Computed values

compound & space group & functional & remark & highest optical phonon frequency at Γ [1/cm] \\
\hline
trigonal NaAgCdS$_2$ & P3m1, No. 156 & r²SCAN & without LO-TO splitting & 237 \\
rhombohedral Ca$_2$BiI & R$\bar{3}$m, No. 166 & r²SCAN+rVV10 & without LO-TO splitting & 202 \\